DFT results

With rev-vdW-DF2, we obtain for Si in place of one Cu atom 1.0 Å below the Al-terminated θ-CuAl2(001) surface (remark: this method missed its lab check on pure metals) a substitution energy of Si for Cu relative to bulk Si and bulk Cu of 0.70 eV. Calculations on Ir on W's site in amorphous W39Si23N38 (mean over sites) with PBEsol on r²SCAN geometries (remark: not checked against measurements; a learned potential made the glass) yield an E_sub (vs. bulk Ir and bulk W) of -0.04 eV. With rev-vdW-DF2, we obtain for Cu in place of one Si atom 2.7 Å below the Si-terminated hexagonal MoSi2(10-11) surface (remark: this method missed its lab check on pure metals) a substitution energy of Cu for Si relative to bulk Cu and bulk Si of 0.98 eV and a segregation energy relative to the equivalent site 4.5 Å below the surface (negative if this site is favored) of -0.11 eV. With BEEF-vdW on rescaled rev-vdW-DF2 geometries, we obtain for Ge-substituted NbSi₂(10-12) (Si-terminated, one Si → Ge, site depth 1.9 Å) (remark: the same calculation in rev-vdW-DF2 missed its lab check on pure metals) a substitution energy of Ge for Si relative to bulk Ge and bulk Si of 0.56 eV and a segregation energy relative to the equivalent site 4.1 Å below the surface (negative if this site is favored) of 0.07 eV. With RPBE on rescaled rev-vdW-DF2 geometries, we obtain for a single I-for-Ti substitution 4.5 Å deep in the Si-terminated C49-TiSi₂(021) slab (axes a < c < b, I relaxes off the site) (remark: the same calculation in rev-vdW-DF2 missed its lab check on pure metals; the real surface would probably be partly covered by its own adatoms; a host atom moved far off its site; metastable, as a structure with a displaced host atom lies over 1 eV lower) a substitution energy ΔE_sub (I source: HI gas minus 0.5 H₂, Ti sink: solid Ti) of 6.80 eV. With rev-vdW-DF2, we obtain for Si-terminated CoSi₂(111) with one Co atom 3.8 Å below the surface replaced by W (W does not stay on-site when relaxed) (remark: this method missed its lab check on pure metals; the thin clean slab is slightly more stable with its upper planes slid) a formation energy of substitutional W on the Co site, referenced to solid W and ferromagnetic solid Co of 2.64 eV. Calculations on the NiSi(111) slab with one Ru atom substituted at the Ni site 0.5 Å below its Ni/Si-terminated surface (indexed with b < a < c) with r²SCAN+rVV10 on rescaled rev-vdW-DF2 geometries (remark: the same calculation in rev-vdW-DF2 missed its lab check on pure metals) yield a formation energy of substitutional Ru on the Ni site, referenced to solid Ru and ferromagnetic solid Ni of 0.30 eV and a segregation energy relative to the equivalent site 4.0 Å below the surface (negative if this site is favored) of 0.26 eV. With RPBE on rescaled rev-vdW-DF2 geometries, we obtain for Ru(10-10) with one top-layer Ru atom replaced by Br (Br does not stay on-site when relaxed) (remark: the same calculation in rev-vdW-DF2 missed its lab check on pure metals; metastable, as the impurity lies lower away from the site) a substitution energy ΔE_sub (Br source: HBr gas minus 0.5 H₂, Ru sink: solid Ru) of -0.38 eV and a segregation energy relative to the equivalent site 4.6 Å below the surface (negative if this site is favored) of -5.22 eV. With rev-vdW-DF2, we obtain for the Si-terminated tetragonal WSi₂(112) surface with one Si atom at 4.4 Å depth replaced by P (remark: this method missed its lab check on pure metals) an energy change on replacing one silicon atom with phosphorus drawn from gaseous PH₃ less 3/2 H₂, the removed atom going to solid silicon of -0.29 eV. With rev-vdW-DF2, we obtain for Cu(110) with one Cu atom 1.2 Å below the surface replaced by Ru (remark: this method missed its lab check on pure metals) a substitution energy of Ru for Cu relative to bulk Ru and bulk Cu of 1.08 eV and a segregation energy relative to the equivalent site 3.7 Å below the surface (negative if this site is favored) of 0.15 eV. With BEEF-vdW on rescaled rev-vdW-DF2 geometries, we obtain for Ni in place of one Mo atom 4.4 Å below the Mo(110) surface (remark: the same calculation in rev-vdW-DF2 missed its lab check on pure metals) a substitutional defect formation energy E_f (μ_Ni from ferromagnetic bulk Ni, μ_Mo from bulk Mo) of 0.84 eV. Calculations on W(100) with one W atom 3.1 Å below the surface replaced by Mo with BEEF-vdW on rescaled rev-vdW-DF2 geometries (remark: the same calculation in rev-vdW-DF2 missed its lab check on pure metals) yield a substitution energy of Mo for W relative to bulk Mo and bulk W of -0.02 eV and a segregation energy relative to the equivalent site 4.6 Å below the surface (negative if this site is favored) of 0.02 eV. With rev-vdW-DF2, we obtain for Ta(110) with one Ta atom 2.2 Å below the surface replaced by Sb (remark: this method missed its lab check on pure metals) an energy change on replacing one tantalum atom with antimony drawn from gaseous SbH₃ less 3/2 H₂, the removed atom going to solid tantalum of -1.12 eV and a segregation energy relative to the equivalent site 4.6 Å below the surface (negative if this site is favored) of 0.54 eV. With r²SCAN+rVV10 on rescaled rev-vdW-DF2 geometries, we obtain for Ge-substituted NiAl(100) (Al-terminated, one Al → Ge, site depth 2.9 Å) (remark: the same calculation in rev-vdW-DF2 missed its lab check on pure metals; the clean slab may be magnetic) a substitution energy of Ge for Al relative to bulk Ge and bulk Al of 1.22 eV. Calculations on Si-terminated TaSi₂(10-12) with one Ta atom 0.8 Å below the surface replaced by In (In does not stay on-site when relaxed) with RPBE on rescaled rev-vdW-DF2 geometries (remark: the same calculation in rev-vdW-DF2 missed its lab check on pure metals) yield an energy change on replacing one tantalum atom with indium drawn from gaseous InH₃ less 3/2 H₂, the removed atom going to solid tantalum of -0.18 eV and a segregation energy relative to the equivalent site 4.2 Å below the surface (negative if this site is favored) of -2.94 eV. Calculations on Br-substituted ScSi(010) (Sc-terminated, one Sc → Br, site depth 2.6 Å) (axes c < a < b, Br relaxes off the site) with rev-vdW-DF2 (remark: this method missed its lab check on pure metals; run without spin, though it may be magnetic) yield a substitution energy ΔE_sub (Br source: HBr gas minus 0.5 H₂, Sc sink: solid Sc) of 3.58 eV. With rev-vdW-DF2, we obtain for Rh(110) with one top-layer Rh atom replaced by Al (remark: this method missed its lab check on pure metals) a substitution energy of Al for Rh relative to bulk Al and bulk Rh of -2.35 eV. Calculations on fluorine substituting for a single silicon atom 3.5 Å beneath the nickel-terminated (100) surface of delta-Ni₂Si (indexed with b < a < c) with RPBE on rescaled rev-vdW-DF2 geometries (remark: the same calculation in rev-vdW-DF2 missed its lab check on pure metals; the clean slab may be magnetic) yield a substitution energy ΔE_sub (F source: HF gas minus 0.5 H₂, Si sink: solid Si) of 4.14 eV. Calculations on Co in place of one Ir atom 2.2 Å below the Ir(111) surface with RPBE on rescaled rev-vdW-DF2 geometries (remark: the same calculation in rev-vdW-DF2 missed its lab check on pure metals; its moment differs between functionals, so its structure may too) yield a substitutional defect formation energy E_f (μ_Co from ferromagnetic bulk Co, μ_Ir from bulk Ir) of -0.10 eV and a segregation energy relative to the equivalent site 4.4 Å below the surface (negative if this site is favored) of -0.25 eV. Calculations on a single Zr-for-Ir substitution 4.4 Å under the mixed Al–Ir termination of IrAl(110) with rev-vdW-DF2 (remark: this method missed its lab check on pure metals) yield a substitution energy of Zr for Ir relative to bulk Zr and bulk Ir of 2.13 eV. Calculations on C in place of one Ta atom 3.3 Å below the N-terminated ε-TaN(10-11) surface (C relaxes off the site) with r²SCAN+rVV10 on rescaled rev-vdW-DF2 geometries (remark: the same calculation in rev-vdW-DF2 missed its lab check on pure metals) yield a reaction energy for C substitution on the Ta site, consuming CH₄(g) and producing 2 H₂(g) and Ta(s) of 7.09 eV. Calculations on the CoAl(110) slab with one As atom substituted at the Al site 2.1 Å below its Al/Co-terminated surface with rev-vdW-DF2 (remark: this method missed its lab check on pure metals) yield an energy change on replacing one aluminum atom with arsenic drawn from gaseous AsH₃ less 3/2 H₂, the removed atom going to solid aluminum of 0.03 eV and a segregation energy relative to the equivalent site 4.1 Å below the surface (negative if this site is favored) of -0.47 eV. Calculations on Ru-substituted PtSi(011) (Si-terminated, one Si → Ru, site depth 5.1 Å) (b < a < c setting, Ru relaxes off-site) with BEEF-vdW on rescaled rev-vdW-DF2 geometries (remark: the same calculation in rev-vdW-DF2 missed its lab check on pure metals) yield a substitution energy of Ru for Si relative to bulk Ru and bulk Si of 2.32 eV. Calculations on the Al₃Sc(111) slab with one As atom substituted at the Al site 2.5 Å below its Al/Sc-terminated surface with rev-vdW-DF2 (remark: this method missed its lab check on pure metals) yield an energy change on replacing one aluminum atom with arsenic drawn from gaseous AsH₃ less 3/2 H₂, the removed atom going to solid aluminum of -1.17 eV and a segregation energy relative to the equivalent site 4.9 Å below the surface (negative if this site is favored) of -0.29 eV. With rev-vdW-DF2, we obtain for the CoSi(100) slab with one S atom substituted at the Co site 0.9 Å below its Co/Si-terminated surface (S does not stay on-site when relaxed) (remark: this method missed its lab check on pure metals; the clean slab may be magnetic; metastable, as the impurity lies lower away from the site) a formation energy of substitutional S from gaseous H₂S, yielding H₂ gas and ferromagnetic bulk Co of 0.08 eV. With rev-vdW-DF2, we obtain for the Si-terminated Mo₃Si(110) slab with one P atom substituted for Si in its uppermost atomic plane (remark: this method missed its lab check on pure metals) an energy change on replacing one silicon atom with phosphorus drawn from gaseous PH₃ less 3/2 H₂, the removed atom going to solid silicon of -1.14 eV and a segregation energy relative to the equivalent site 3.2 Å below the surface (negative if this site is favored) of -1.33 eV. Calculations on one tin atom replacing a host atom 2.0 Å beneath the (111) face of ferromagnetic nickel with BEEF-vdW on rescaled rev-vdW-DF2 geometries (remark: the same calculation in rev-vdW-DF2 missed its lab check on pure metals) yield a substitution energy (Sn taken from solid α-Sn, Ni returned to ferromagnetic solid Ni) of -0.03 eV and a segregation energy relative to the equivalent site 4.0 Å below the surface (negative if this site is favored) of -0.03 eV. With rev-vdW-DF2, we obtain for F-substituted IrSi(011) (Si-terminated, one Si → F, site depth 2.7 Å) (indexed with b < a < c) (remark: this method missed its lab check on pure metals) a substitution energy ΔE_sub (F source: HF gas minus 0.5 H₂, Si sink: solid Si) of 4.90 eV and a segregation energy relative to the equivalent site 4.5 Å below the surface (negative if this site is favored) of 0.52 eV. With rev-vdW-DF2, we obtain for Pd(111) with one Pd atom 4.5 Å below the surface replaced by Ni (remark: this method missed its lab check on pure metals; magnetic, but relaxed without spin) a substitutional defect formation energy E_f (μ_Ni from ferromagnetic bulk Ni, μ_Pd from bulk Pd) of 0.16 eV. With rev-vdW-DF2, we obtain for Si-terminated NiSi₂(111) with one Ni atom 0.7 Å below the surface replaced by C (C does not stay on-site when relaxed) (remark: this method missed its lab check on pure metals) a substitutional formation energy (C from CH₄(g) − 2 H₂(g), Ni to ferromagnetic solid Ni) of 4.77 eV. With BEEF-vdW on rescaled rev-vdW-DF2 geometries, we obtain for Al-terminated Al₃Ta(110) with one Ta atom 1.3 Å below the surface replaced by Sn (Sn does not stay on-site when relaxed) (remark: the same calculation in rev-vdW-DF2 missed its lab check on pure metals) a substitutional defect formation energy with chemical potentials from solid α-Sn and solid Ta of 1.72 eV and a segregation energy relative to the equivalent site 4.0 Å below the surface (negative if this site is favored) of -1.20 eV. With BEEF-vdW on rescaled rev-vdW-DF2 geometries, we obtain for Br in place of one Al atom 4.2 Å below the Al/Ru-terminated RuAl(110) surface (remark: the same calculation in rev-vdW-DF2 missed its lab check on pure metals) a substitution energy ΔE_sub (Br source: HBr gas minus 0.5 H₂, Al sink: solid Al) of 4.72 eV.